formula, space group, method, spectral reflectance R(λ) at 450 nm [%], spectral reflectance R(λ) at 550 nm [%], spectral reflectance R(λ) at 633 nm [%], spectral reflectance R(λ) at 650 nm [%]
hexagonal Y3IrCu2Al3, "P-62m, No. 189", r²SCAN, 42, 50, 44, 43
cubic Laves phase GdPt2, -, r²SCAN, 62, 58, 60, 60
rhombohedral LaAgAl2, "R-3m, No. 166", r²SCAN, 60, 60, 61, 61
hexagonal SrPt3Zn2, "P6/mmm, No. 191", r²SCAN, 62, 58, 54, 54
cubic Hf2CoCu, "Fm-3m, No. 225", r²SCAN, 42, 46, 52, 51
tetragonal Sr9CaSi6, "I4/m, No. 87", r²SCAN, 48, 47, 42, 40
V6C3N, R3, r²SCAN, 56, 58, 58, 58
tetragonal PdPt4Cu, "P4/mmm, No. 123", r²SCAN, 67, 73, 76, 76
tetragonal Co5Zn2SiB2, "P4/mbm, No. 127", r²SCAN, 41, 47, 53, 54
C14 Laves phase ErOs2, -, r²SCAN, 57, 62, 63, 63
alpha-scandium, -, r²SCAN, 59, 54, 53, 52
hexagonal VMoIr6, "P-6m2, No. 187", r²SCAN, 67, 63, 62, 62
Y2ScIn, Imm2, r²SCAN, 47, 55, 51, 51
orthorhombic La2Au2Si3, "Cmcm, No. 63", r²SCAN, 54, 52, 55, 55
Sr3Sn4, Immm, r²SCAN, 47, 41, 37, 36
Y3MgCo2, P4/mmm, r²SCAN, 50, 51, 49, 49